DFT results

compound; symmetry; theory; result; experiment
VMnH4; P4/mmm; r2SCAN meta-GGA; "ρ 4.52 g/cc; energy relative to competing phases -7 meV atom⁻¹; cohesion energy 3.04 eV atom⁻¹; Fermi-level density of states 0.19 per eV per atom"; -
BaBi2SnS6; P21/m; r2SCAN meta-GGA; "ρ 5.72 g/cc; cohesion energy 3.59 eV atom⁻¹"; -
Hg1 Li2 Te2; I4̄2d, no. 122; r²SCAN+rVV10; "ρ 5.49 g/cc; energy relative to competing phases 105 meV atom⁻¹; cohesion energy 2.46 eV atom⁻¹"; -
Nb5Co4Ge; C2/m; r2SCAN meta-GGA; "ρ 8.82 g/cc; energy relative to competing phases 62 meV atom⁻¹; cohesion energy 5.68 eV atom⁻¹; Fermi-level density of states 0.71 per eV per atom"; -
vanadium oxyphosphate; C2/m, no. 12; r2SCAN meta-GGA; "ρ 2.68 g/cc; energy relative to competing phases 211 meV atom⁻¹; cohesion energy 5.40 eV atom⁻¹"; -
Cr1 F7 Mo1; P1̄, no. 2; r²SCAN+U+rVV10; "ρ 3.89 g/cc; energy relative to competing phases 12 meV atom⁻¹"; -
Cr2GeC MAX phase; P63/mmc; r2SCAN meta-GGA; "ρ 6.72 g/cc; Fermi-level density of states 0.39 per eV per atom"; density = 6.9 g/cm³ (211 MAX phase)
Ge1 In1; P4̄m2, no. 115; r2SCAN meta-GGA; "ρ 6.28 g/cc; cohesion energy 3.12 eV atom⁻¹; Fermi-level density of states 0.26 per eV per atom"; -
C9 Mo6 Os1 W2; P6̄2m, no. 189; r2SCAN meta-GGA; "ρ 11.13 g/cc; energy relative to competing phases 47 meV atom⁻¹; cohesion energy 7.12 eV atom⁻¹; Fermi-level density of states 0.17 per eV per atom"; -
MoNi4P; Pnma; r2SCAN meta-GGA; "ρ 8.86 g/cc; Fermi-level density of states 0.973 per eV per atom"; -
Ge1 O7 Ru2; C2/c, no. 15; r²SCAN+rVV10; "ρ 6.38 g/cc; energy relative to competing phases 15 meV atom⁻¹; cohesion energy 5.05 eV atom⁻¹"; -
As1 I1 Pb2; R3̄m, no. 166; r²SCAN+rVV10; "ρ 7.85 g/cc; energy relative to competing phases -23 meV atom⁻¹; cohesion energy 3.05 eV atom⁻¹; Fermi-level density of states 0.03 per eV per atom"; -
ordered CuTe₀.₂S₀.₈; I4/mmm, no. 139; r²SCAN+rVV10; "ρ 6.13 g/cc; energy relative to competing phases 158 meV atom⁻¹; cohesion energy 3.64 eV atom⁻¹; Fermi-level density of states 0.53 per eV per atom"; -
Fe4 O9 Ta2; C2, no. 5; r²SCAN+U+rVV10; "ρ 7.21 g/cc; energy relative to competing phases 3 meV atom⁻¹"; -
Lu2 O4 Zn1; Pmc2₁, no. 26; r2SCAN meta-GGA; "ρ 8.48 g/cc; energy relative to competing phases 82 meV atom⁻¹; cohesion energy 6.21 eV atom⁻¹"; -
In13P11S3; Cc; r²SCAN+rVV10; "ρ 4.59 g/cc; energy relative to competing phases 19 meV atom⁻¹; cohesion energy 3.47 eV atom⁻¹"; -
C1 N1 Ta3; R3m, no. 160; r2SCAN meta-GGA; "ρ 15.10 g/cc; energy relative to competing phases 137 meV atom⁻¹; cohesion energy 8.08 eV atom⁻¹; Fermi-level density of states 0.42 per eV per atom"; -
Ba2 I1 P1; R3̄m, no. 166; r2SCAN meta-GGA; "ρ 4.40 g/cc; energy relative to competing phases -89 meV atom⁻¹; cohesion energy 3.89 eV atom⁻¹"; density = 4.48 g/cm³ (anti-α-NaFeO2 type)
Au1 Ni1 Y1 Zn3; R3m, no. 160; r2SCAN meta-GGA; "ρ 9.67 g/cc; cohesion energy 3.24 eV atom⁻¹; Fermi-level density of states 0.012 per eV per atom"; -
O4 Tc1 Ti1; P4̄2₁m, no. 113; r²SCAN+U; "ρ 5.39 g/cc; energy relative to competing phases 6 meV atom⁻¹"; -
YCu3Ge2; Cmcm; r2SCAN meta-GGA; "ρ 7.43 g/cc; energy relative to competing phases 16 meV atom⁻¹; cohesion energy 4.37 eV atom⁻¹; Fermi-level density of states 0.25 per eV per atom"; -
Ge3 Ir4; Pnma, no. 62; r2SCAN meta-GGA; "ρ 14.90 g/cc; energy relative to competing phases 137 meV atom⁻¹; cohesion energy 5.88 eV atom⁻¹; Fermi-level density of states 0.44 per eV per atom"; -
KVMoO6; Cm; r²SCAN+rVV10; "ρ 3.82 g/cc; energy relative to competing phases 35 meV atom⁻¹; cohesion energy 5.56 eV atom⁻¹"; -
TcMn2C; P63/mmc; r2SCAN meta-GGA; "ρ 8.26 g/cc; cohesion energy 5.03 eV atom⁻¹; Fermi-level density of states 0.555 per eV per atom"; -